Simulation summary

gas-phase dissociative ionization e⁻ + MoCl2(PMe3) → MoCl(PMe3) + Cl⁺ + 2 e⁻ by r2SCAN-D4//ωB97X-D3(BJ) (remark: not checked against measurements) → thermodynamic threshold energy at 0 K 17.08 eV
electron-induced dipolar dissociation of gaseous SiCl(NH₃) into Cl⁻ and Si(NH₃)⁺ by ωB97M-V//ωB97X-D3(BJ) (remark: not checked against measurements) → thermodynamic threshold energy at 0 K 7.08 eV
reaction WOCl₂(g) + e⁻ → WOCl⁻(g) + Cl(g) by B2GP-PLYP-D3(BJ)//ωB97X-D3(BJ) (remark: not checked against measurements; a ground state's spin is unsure) → thermodynamic threshold energy at 0 K 2.85 eV
the gas-phase dissociative ionization e⁻ + Ru(MeCp)(dmpd) → Ru(MeCp)⁺ + dmpd + 2 e⁻, dmpd: 2,4-dimethylpentadienyl by r2SCAN-D4//ωB97X-D3(BJ) (remark: not checked against measurements) → thermodynamic threshold energy at 0 K 10.63 eV
electron-induced heterolytic cleavage of gas-phase MoI into the Mo cation and the I anion by ωB97M-V//ωB97X-D3(BJ) (remark: not checked against measurements) → thermodynamic threshold energy at 0 K 6.56 eV
dissociative electron attachment to gas-phase Co(C₂H₄)₂ producing Co(C₂H₄)⁻ and C₂H₄ by r2SCAN-D4//ωB97X-D3(BJ) (remark: not checked against measurements; a ground state's spin is unsure) → thermodynamic threshold energy at 0 K 1.57 eV
the gas-phase dissociative ionization e⁻ + ZrF3(OH) → ZrF3 + OH⁺ + 2 e⁻ by B2GP-PLYP-D3(BJ)//ωB97X-D3(BJ) (remark: not checked against measurements) → thermodynamic threshold energy at 0 K 18.49 eV
electron-induced dipolar dissociation of gaseous PH₂I into I⁻ and PH₂⁺ by PBE0-D3(BJ)//ωB97X-D3(BJ) (remark: not checked against measurements) → thermodynamic threshold energy at 0 K 9.20 eV
dissociation of an isolated TaClBr molecule into TaBr and Cl⁻ upon capture of a free electron by r2SCAN-D4//ωB97X-D3(BJ) (remark: not checked against measurements; includes a large, rough spin-orbit shift; a ground state's spin is unsure) → thermodynamic threshold energy at 0 K 1.91 eV
VOF⁺ formation from gas-phase VOF₂ (e⁻ + VOF₂ → VOF⁺ + F + 2e⁻) by PBE0-D3(BJ)//ωB97X-D3(BJ) (remark: not checked against measurements) → thermodynamic threshold energy at 0 K 14.30 eV
gas-phase electron-impact dissociative ionization POI₂ + e⁻ → O⁺ + PI₂ + 2e⁻ by r2SCAN-D4//ωB97X-D3(BJ) (remark: not checked against measurements) → thermodynamic threshold energy at 0 K 18.73 eV
electron-induced dipolar dissociation of gaseous TiHF₂ into F⁻ and TiHF⁺ by r2SCAN-D4//ωB97X-D3(BJ) (remark: not checked against measurements) → thermodynamic threshold energy at 0 K 10.82 eV
dissociative ionization of gaseous NbCl₅(PH₃) by electron impact to give NbCl₅ + PH₃⁺ + 2 e⁻ by B2GP-PLYP-D3(BJ)//ωB97X-D3(BJ) (remark: not checked against measurements) → thermodynamic threshold energy at 0 K 10.38 eV
gas-phase ion-pair formation e⁻ + Ru(allyl)(CO)3 → Ru(CO)3⁻ + allyl⁺ + e⁻ by r2SCAN-D4//ωB97X-D3(BJ) (remark: not checked against measurements) → thermodynamic threshold energy at 0 K 8.83 eV
gas-phase dissociative ionization e⁻ + Te(iPr)Cl → TeCl + iPr⁺ + 2 e⁻ by B2GP-PLYP-D3(BJ)//ωB97X-D3(BJ) (remark: not checked against measurements) → thermodynamic threshold energy at 0 K 9.44 eV
dissociation of an isolated MoSCl₃ molecule into MoSCl₂ and Cl⁻ upon capture of a free electron by B2GP-PLYP-D3(BJ)//ωB97X-D3(BJ) (remark: not checked against measurements; spin-contaminated) → thermodynamic threshold energy at 0 K 0.14 eV